Computed values

When gaseous Rh(NH2)F5 is calculated with PW6B95-D3(BJ)//ωB97X-D3(BJ) (remark: spin-contaminated), the energy of the quartet relative to the doublet is 4.2 kJ/mol.